Task: estimate the r2SCAN result for Sc2FeInC (space group P4/mmm) (remark: metallic, and in good metals electrons carry most of the heat).
Answer: K/G 1.56, compressional wave velocity 6.10 km s⁻¹, v_t 3.59 km s⁻¹, Debye sound velocity v_D 3.98 km s⁻¹, Θ_D 467 K and glass limit of κ_lat 1.1 W/(m·K)

Q: What does r2SCAN give for CaFe4Sb12 (space group Im-3) (remark: metallic, and in good metals electrons carry most of the heat)?
A: The K/G is 1.35, the compressional wave velocity is 4.46 km s⁻¹, the v_t is 2.72 km s⁻¹, the Debye sound velocity v_D is 3.01 km s⁻¹, the Θ_D is 315 K and the glass limit of κ_lat is 0.68 W/(m·K).

Q: What does r2SCAN give for Ti4MoBi (space group C2/m) (remark: metallic, and in good metals electrons carry most of the heat)?
A: The K/G is 2.00, the compressional wave velocity is 5.28 km s⁻¹, the v_t is 2.89 km s⁻¹, the Debye sound velocity v_D is 3.23 km s⁻¹, the Θ_D is 368 K and the glass limit of κ_lat is 0.91 W/(m·K).

Q: What does r2SCAN+rVV10 give for KSbS2 (space group C2/c)?
A: The K/G is 2.29, the compressional wave velocity is 3.21 km s⁻¹, the v_t is 1.69 km s⁻¹, the Debye sound velocity v_D is 1.89 km s⁻¹, the Θ_D is 183 K and the glass limit of κ_lat is 0.39 W/(m·K).

Task: estimate the r2SCAN+rVV10 result for C6H4N3NaO3S (space group P21/c).
Answer: K/G 2.03, compressional wave velocity 3.56 km s⁻¹, v_t 1.94 km s⁻¹, Debye sound velocity v_D 2.17 km s⁻¹, Θ_D 284 K and glass limit of κ_lat 0.80 W/(m·K)

Q: What does r2SCAN give for TiMoIr6 (space group P4/mmm) (remark: metallic, and in good metals electrons carry most of the heat)?
A: The K/G is 1.50, the compressional wave velocity is 5.87 km s⁻¹, the v_t is 3.49 km s⁻¹, the Debye sound velocity v_D is 3.87 km s⁻¹, the Θ_D is 474 K and the glass limit of κ_lat is 1.2 W/(m·K).

Task: estimate the r2SCAN result for MgCoP (space group P4/nmm) (remark: metallic, and in good metals electrons carry most of the heat).
Answer: K/G 1.57, compressional wave velocity 6.86 km s⁻¹, v_t 4.03 km s⁻¹, Debye sound velocity v_D 4.46 km s⁻¹, Θ_D 554 K and glass limit of κ_lat 1.4 W/(m·K)

Task: estimate the r2SCAN result for Hf2PtAu3 (space group P4mm) (remark: metallic, and in good metals electrons carry most of the heat).
Answer: K/G 2.59, compressional wave velocity 3.97 km s⁻¹, v_t 2.01 km s⁻¹, Debye sound velocity v_D 2.25 km s⁻¹, Θ_D 255 K and glass limit of κ_lat 0.65 W/(m·K)

Task: estimate the r2SCAN result for CuInF6 (space group R-3).
Answer: K/G 1.15, compressional wave velocity 4.12 km s⁻¹, v_t 2.62 km s⁻¹, Debye sound velocity v_D 2.88 km s⁻¹, Θ_D 369 K and glass limit of κ_lat 0.97 W/(m·K)

Task: estimate the r2SCAN+rVV10 result for SrSn3Te4 (space group P4/mmm).
Answer: K/G 2.09, compressional wave velocity 3.37 km s⁻¹, v_t 1.82 km s⁻¹, Debye sound velocity v_D 2.03 km s⁻¹, Θ_D 188 K and glass limit of κ_lat 0.38 W/(m·K)

Task: estimate the r2SCAN result for Mg2ZrIn4Sn (space group I4/mmm) (remark: metallic, and in good metals electrons carry most of the heat).
Answer: K/G 2.59, compressional wave velocity 3.84 km s⁻¹, v_t 1.94 km s⁻¹, Debye sound velocity v_D 2.17 km s⁻¹, Θ_D 227 K and glass limit of κ_lat 0.53 W/(m·K)

Task: estimate the r2SCAN result for Fe3IrP2 (space group Pmc21) (remark: metallic, and in good metals electrons carry most of the heat).
Answer: K/G 2.32, compressional wave velocity 5.87 km s⁻¹, v_t 3.07 km s⁻¹, Debye sound velocity v_D 3.44 km s⁻¹, Θ_D 453 K and glass limit of κ_lat 1.3 W/(m·K)

Task: estimate the r2SCAN result for EuRh3B2 (space group P6/mmm) (remark: metallic, and in good metals electrons carry most of the heat).
Answer: K/G 1.92, compressional wave velocity 5.91 km s⁻¹, v_t 3.27 km s⁻¹, Debye sound velocity v_D 3.65 km s⁻¹, Θ_D 458 K and glass limit of κ_lat 1.2 W/(m·K)

Task: estimate the r2SCAN result for SrHfPt2 (space group P4/mmm) (remark: metallic, and in good metals electrons carry most of the heat).
Answer: K/G 2.48, compressional wave velocity 3.50 km s⁻¹, v_t 1.79 km s⁻¹, Debye sound velocity v_D 2.01 km s⁻¹, Θ_D 215 K and glass limit of κ_lat 0.51 W/(m·K)

Task: estimate the r2SCAN result for ScPd4Sn (space group C2/m) (remark: metallic, and in good metals electrons carry most of the heat).
Answer: K/G 5.90, compressional wave velocity 4.18 km s⁻¹, v_t 1.55 km s⁻¹, Debye sound velocity v_D 1.76 km s⁻¹, Θ_D 206 K and glass limit of κ_lat 0.63 W/(m·K)

Task: estimate the r2SCAN result for Ca6Ag5Sn (space group Immm) (remark: metallic, and in good metals electrons carry most of the heat).
Answer: K/G 2.03, compressional wave velocity 3.74 km s⁻¹, v_t 2.04 km s⁻¹, Debye sound velocity v_D 2.28 km s⁻¹, Θ_D 230 K and glass limit of κ_lat 0.50 W/(m·K)